Calculated properties

crystal	space group	method	result
Zr6BaO13	P-1	r²SCANh	static permittivity 33.0
chalcopyrite ZGP	-	hybrid DFT (HSE06)	lattice thermal conductivity in its best direction at 300 K by the Boltzmann equation in HSE06 41.92 W/(m K)